DFT results

According to PBE0, InGaO3 [P63/mmc] has a calculated energy band gap of 3.65 eV. When InGaO3 (β-Ga2O3 type, C2/m) is measured, the band gap is 3.3 eV (approximate). At the PBEsol level, Ti$_3$AlN [Pm$\bar{3}$m, #221] (+1% uniaxial strain parallel to [110]) shows an atomic volume of 13.7 Å³/atom. According to PBEsol, Cu2PF [P-4m2] (remark: without LO-TO splitting) has an ω$_{max}$(Γ) of 413 cm^-1. According to EAM (force field), NiAg$_4$ [C2/m, #12] has an atomic volume of 16.1 Å³/atom. According to MACE-MPA-0 (machine-learned potential), InGaSb$_2$ [P3m1, #156] has an atomic volume of 32.9 Å³/atom. According to PBEsol, Cu3Au-type Ni$_3$Mn has a density of states within about 0.2 eV of the Fermi energy of 1.138 states/eV per atom, an average Fermi velocity of 2.185 10⁵ m/s, a spin polarization near the Fermi level of 10.90 % and a maximum spin magnetic moment on a single atom of 3.076 Bohr magnetons. In experiments on it, the ordered moment is 3.18 μB (Cu3Au type, ordered, for Mn, 298 K, neutron diffraction). At the r2SCAN level, SiO$_2$ (silicon(IV) oxide) [P3$_1$21, #152] (at a pressure of 5 GPa) shows a calculated energy band gap of 6.70 eV. Experiment gives SiO2 (quartz, P3121) at ambient pressure a band gap of 9.0 eV (approximate). According to PBE, B$_3$NPAs [P3m1, #156] has an atomic volume of 10.6 Å³/atom. At the vdW-DF-C09 level, ZrSeTe [P3m1, #156] (remark: doubtful: it includes the strain energy of another functional's geometry) shows an enthalpy of formation of -1.17 eV/atom. According to LDA, CdHgS$_2$ [R$\bar{3}$m, #166] has a lattice parameter a of 3.803 Å, a c lattice constant of 18.62 Å, a volumetric mass density of 8.059 g/cm3 and a mean nearest-neighbour distance of 2.677 Å. According to PBE, AgAuB4C4 [P2/m, monoclinic] has a density of states within about 0.2 eV of the Fermi energy of 0.253 states/eV per atom. At the MACE-MPA-0 (machine-learned potential) level, KCo2Zn9 [P6/mmm] shows an atomic volume of 18.1 Å³/atom.